| formula | symmetry | case | theory | remark | result | experiment |
|---|---|---|---|---|---|---|
| SnGa2O4 | Ama2 | +6.75% shear strain between [001] and [100] | PBEsol | - | mean distance to the nearest neighbour 1.885 Å; shortest distance from Sn to its first shell of neighbours 2.133 Å; longest distance from Sn to its first shell of neighbours 2.257 Å | - |
| diniobium pentoxide (Nb2O5) | Pmm2 | (001) in-plane biaxial strain of +3% | PBE | - | calculated band gap 1.2 eV | unstrained Nb2O5 (orthorhombic, Pbam): band gap 3.5 eV |
| NaLiMg2F6 | Amm2 | at 2.5 GPa | LDA | - | calculated smallest direct gap 7.105 eV | - |
| Fe2CoNi | P4/mmm | (001) in-plane biaxial strain of -0.5% | MEAM (force field) | - | energy relative to the unstrained cell 0.182 meV/atom; mean in-plane stress, positive in tension -0.496 GPa | - |
| titanium (Ti) | P6/mmm | - | PBE | - | lowest optical phonon at the zone centre (negative if imaginary) 136.3 cm⁻¹ | - |
| VCu2Ge | P4/mmm | - | PBEsol | - | volume 13 Å³ per atom | - |
| GaAl2Sb3 | P3m1 | - | PBE0@PBE | - | calculated band gap 1.7 eV | - |
| CsRb2FeF5 | P4/mbm | - | PBE+U | - | net magnetic moment 0.4 μB per atom | - |
| Y3Sc2In3N8 | Cm | +3% biaxial strain in the (010) plane | PET-OMAD-S (machine-learned potential) | - | energy relative to the unstrained cell 24.19 meV/atom; mean in-plane stress, positive in tension 9.825 GPa | - |
| palladium monoselenide (PdSe) | P63/mmc | uniaxial strain ∥ [0001]: +2% | r2SCAN | - | calculated band gap 0.0 eV | PdSe (B34, P42/m): band gap 0.2 eV (polycrystal, thermal gap, n-type) |
| WMoS4 | Cm | -3.6% biaxial strain in the (100) plane | PBE+D3(BJ) | doubtful | mean electron effective mass 0.46 electron masses | - |
| LaSbO4 | Cmc21 | - | LDA | doubtful | hole mass (harmonic mean over directions) 2.215 m_e | - |